harmonic transition-state theory on rev-vdW-DF2 gives the reaction Ru(tmm)(CO)3* → Ru(tmm)(CO)2* + CO* on Ru(0001) precovered with 10.1 O per nm² (1.59 nm² cell, tmm: trimethylenemethane) (remark: this method missed its lab check on clean surfaces' barriers; may be too fast, as any rise to the separated fragments isn't counted) a log10 of the rate constant of the forward reaction in s⁻¹ at 200 °C of 10.0, a log10 of the rate constant of the forward reaction in s⁻¹ at 300 °C of 10.5, a log10 of the rate constant of the forward reaction in s⁻¹ at 400 °C of 10.8 and a log10(s_r) at 300 °C, with s_r the reactive sticking coefficient without blocking by the layer of 0.0.

harmonic transition-state theory on optB88-vdW//rev-vdW-DF2 predicts that the reaction Mo(C6H6)* → Mo(cyclo[CCHCHCHCHCH])* + H* on Mo(321) (remark: the same calculation in rev-vdW-DF2 missed its lab check on barriers; the barrier may be far too high, as the path may not begin at the reactant's lowest pose) has a log10 of the rate constant of the forward reaction in s⁻¹ at 200 °C of 4.7, a log10 of the rate constant of the forward reaction in s⁻¹ at 300 °C of 6.3, a log10 of the rate constant of the forward reaction in s⁻¹ at 400 °C of 7.4 and a 300 °C reverse rate constant per site at unit coverages, log10(k/s⁻¹) of 2.0.

harmonic transition-state theory on rev-vdW-DF2 predicts that the surface reaction Rh(CH2CHCH2)3(ads) + O(ads) → Rh(CH2CHCH2)2(CH2CHCH)(ads) + OH(ads) on Rh(111) bearing 5.1 preadsorbed O per nm² (surface cell area 1.57 nm²) (remark: this method missed its lab check on clean surfaces' barriers; may be too fast, as any rise to the separated fragments isn't counted) has a log10 k_fwd (s⁻¹ per site, unit coverages) at 200 °C of 6.5, a log10 k_fwd (s⁻¹ per site, unit coverages) at 300 °C of 7.6 and a log10 k_fwd (s⁻¹ per site, unit coverages) at 400 °C of 8.4.

harmonic transition-state theory on optB88-vdW//rev-vdW-DF2 gives the splitting of surface-bound NH into adsorbed hydrogen and nitrogen atoms on Si-terminated NiSi2(111) (remark: the same calculation in rev-vdW-DF2 missed its lab check on barriers) a log10 of the rate constant of the forward reaction in s⁻¹ at 200 °C of 1.6, a log10 of the rate constant of the forward reaction in s⁻¹ at 300 °C of 3.6, a log10 of the rate constant of the forward reaction in s⁻¹ at 400 °C of 5.1 and a 300 °C reverse rate constant per site at unit coverages, log10(k/s⁻¹) of 8.0.

harmonic transition-state theory on RPBE//rev-vdW-DF2 predicts that the decomposition of adsorbed MoO(OH) to adsorbed MoO and OH over the Mo/N-terminated (001) surface of β-Mo2N has a log10 of the rate constant of the forward reaction in s⁻¹ at 200 °C of -2.5, a log10 of the rate constant of the forward reaction in s⁻¹ at 300 °C of 0.2, a log10 of the rate constant of the forward reaction in s⁻¹ at 400 °C of 2.1 and a 300 °C reverse rate constant per site at unit coverages, log10(k/s⁻¹) of 12.2.

harmonic transition-state theory on rev-vdW-DF2 predicts that the reaction TiNI3* → TiNI2* + I* on N/Ti-terminated TiN(100) (remark: this method missed its lab check on barriers) has a log10 of the rate constant of the forward reaction in s⁻¹ at 200 °C of 9.1, a log10 of the rate constant of the forward reaction in s⁻¹ at 300 °C of 9.7, a log10 of the rate constant of the forward reaction in s⁻¹ at 400 °C of 10.1 and a 300 °C reverse rate constant per site at unit coverages, log10(k/s⁻¹) of 10.1.

harmonic transition-state theory on RPBE//rev-vdW-DF2 gives Ir(C2H5)F5* → IrF5* + C2H5* on Al/Ir-terminated IrAl(110) (remark: only an estimate, as no saddle converged) a log10 of the rate constant of the forward reaction in s⁻¹ at 200 °C of 1.4, a log10 of the rate constant of the forward reaction in s⁻¹ at 300 °C of 3.6, a log10 of the rate constant of the forward reaction in s⁻¹ at 400 °C of 5.2 and a 300 °C reverse rate constant per site at unit coverages, log10(k/s⁻¹) of -2.7.

harmonic transition-state theory on RPBE//rev-vdW-DF2 gives the decomposition of adsorbed cyclo[CH(O)CHCH2CH2CHCH] to adsorbed 1,3-cyclohexadiene and adsorbed O on Ir(211) (chd: 1,3-cyclohexadiene) a log10 of the rate constant of the forward reaction in s⁻¹ at 200 °C of 0.6, a log10 of the rate constant of the forward reaction in s⁻¹ at 300 °C of 2.8, a log10 of the rate constant of the forward reaction in s⁻¹ at 400 °C of 4.3 and a 300 °C reverse rate constant per site at unit coverages, log10(k/s⁻¹) of -12.6.